Computed values

Formula, Case, Theory, Remark, Energy relative to AbC AbbA stacking [meV per unit cell], Perpendicular distance between facing atomic planes of neighbouring layers [Å]
bilayer of GaSe-type GaInSe2 (Se-In-Ga-Se from the bottom) on ZrSe2 in AbC CaaC stacking, "stacking listed bottom to top, anions in uppercase, layers strained to a common in-plane lattice constant", rev-vdW-DF2, not checked against measurements; sensitive to the choice of valence shells, 79.52, 3.633